Computed values

Compound & Space group & Case & Functional & Remark & Result \\
\hline
Hf2TaS4Se2 & C2/m, #12 & - & r2SCAN+SOC & - & density of states within about 0.2 eV of the Fermi level 0.332 states/eV per atom \\
Cr4CuTe8 & F-43m & - & vdW-DF-C09 & - & density of states within about 0.4 eV of the Fermi level 0.458 states/eV per atom; spin polarisation near the Fermi level 37.52 %; largest spin moment on one atom 2.881 μB \\
CrPd2Au6 & C2/m, #12 & (010) surface plane, 4.0 Å film & HSE06 hybrid DFT & not the ground state & computed band gap 0.00 eV \\
MgYCuP2 & P3m1, #156 & (11-20) surface plane, 4.0 Å film & HSE06 hybrid DFT & - & computed band gap 1.98 eV \\
CuIrS2 & R-3m, #166 & - & r2SCAN meta-GGA & - & volume 18.4 Å³ per atom \\
CrAl3 & - & (0001)-cut slab, about 9 Å thick & DFT (PBEsol) & - & density of states within about 0.2 eV of the Fermi level 0.535 states/eV per atom; spin polarisation near the Fermi level 17.30 %; largest spin moment on one atom 2.184 μB \\
TaVN & P3m1, #156 & neutral N vacancy, 27-atom cell & DFT (PBEsol) & - & density of states within about 0.4 eV of the Fermi level 0.602 states/eV per atom \\
LaGaSe2 & Pmc21, #26 & neutral Ga on the La site, 32-atom cell, from the pure elements & DFT (PBEsol) & - & defect formation energy 5.00 eV \\
HHgOF & Pmn21, #31 & - & HSE06 hybrid DFT & doubtful & hole mass (harmonic mean over directions) 1.403 m_e \\
Nb4W3 & R-3m, #166 & (0001) surface plane, 13.0 Å film & WC & doubtful: it includes the strain energy of another functional's geometry & surface energy 3.53 J/m² \\
ScAgSe2 & P212121, #19 & - & DFT (PBEsol) & - & computed band gap 0.55 eV \\
BeZn2S3 & Imm2, #44 & (010) surface plane, 5.5 Å film & r2SCAN meta-GGA & - & ionization potential 6.09 eV \\
CoPt2Ni2Si4 & P3m1, #156 & - & PET-OMat-S (machine-learned potential) & without LO-TO splitting & top optical phonon 411 cm⁻¹ \\
BaMgZnGa2 & I-4m2, #119 & (100) surface plane, 9.1 Å film & PET-MAD-S 1.6 (machine-learned potential) & - & surface energy 0.84 J/m² \\
ZrAuIn & P63mc, #186 & (11-20) surface plane, 9.1 Å film & DFT-LDA & - & work function 4.64 eV \\
AgCu2Sn4 & - & (10-11)-cut slab, about 7 Å thick (on the ordered crystal's own axes), with Al for the outermost Sn & r2SCAN meta-GGA & - & work function 4.20 eV \\
Nb3Sb2Te5 & I-43m, #217 & Pb dopant on a Sb site, 1 in 8 & r2SCAN+rVV10 & - & substitution energy 1.02 eV \\
V2Te3 & R-3c & neutral Te interstitial, 30-atom cell & r2SCAN meta-GGA & - & density of states within about 0.4 eV of the Fermi level 0.623 states/eV per atom; spin polarisation near the Fermi level 5.12 %; net spin moment of the cell 0.339 μB; largest spin moment on one atom 2.450 μB \\
titanium orthosilicate & P-421m, #113 & - & rigid-ion Morse (force field) & - & bulk modulus 259 GPa \\
IrGe4 & P3121, #152 & Re dopant on an Ir site, 1 in 6 & r2SCAN meta-GGA & - & lattice constant a 6.249 Å; lattice constant c 7.829 Å; mean distance from the doped site to its 8 nearest neighbours 2.544 Å; change in volume per atom 0.597 % \\
Li2CaGe & Fm-3m & - & r2SCAN+D3(BJ)-ATM & doubtful: the gap is so narrow that the bands may be crossed or inverted & computed smallest direct gap 0.175 eV \\
ScBN2 & C2/m, #12 & - & DFT (PBEsol) & - & volume 9.0 Å³ per atom \\
Pd2NiTe2 & Ibam & (010) surface, 11.3 Å film & r2SCAN meta-GGA & - & mean distance to the nearest neighbour 2.590 Å; distance between the film's outermost nuclei 9.115 Å; shortest distance between two atoms 2.530 Å \\
Ta5Pd & Cmmm & (010) surface, 20.2 Å film & BEEF-vdW & - & computed band gap 0.00 eV \\
Mg2AuSn & P4/mmm & (110) surface, 13.8 Å film & DFT (PBEsol) & - & work function 3.95 eV \\
Ti4CuBi2 & I4/mcm, #140 & (101) surface plane, 8.7 Å film & HISS & - & density of states within about 0.2 eV of the Fermi level 0.476 states/eV per atom \\
Ca3Ag3Ga & P-1, #2 & Cd dopant on a Ga site, 1 in 4 & HSE06 hybrid DFT & - & substitution energy 0.26 eV \\
TiMo2S6 & Cm, #8 & two-dimensional crystal, 2 layers & HSE06+D3(BJ) & doubtful & electron affinity 5.98 eV \\
TaV2W3 & P4/mmm, #123 & (110) surface plane, 8.8 Å film & DFT (PBEsol) & - & surface energy 3.10 J/m² \\
BaNbNiAs2 & I-4m2, #119 & neutral Ba vacancy, 25-atom cell, from the pure elements & HSE06 hybrid DFT & doubtful: it includes the strain energy of another functional's geometry & defect formation energy 2.09 eV \\
B-tantala & - & (001) surface plane, 13.4 Å film & HSEsol & - & ionization potential 9.59 eV \\
strontium orthostannate & P42/ncm, #138 & Mn dopant on a Sn site, 1 in 4 & r2SCAN meta-GGA & - & net spin moment of the cell 3 μB; largest spin moment on one atom 2.769 μB \\